First-principles data

* monoclinic Pb₄SnS₂Se₃ (No. 8): sX-LDA calculated bandgap 0.32 eV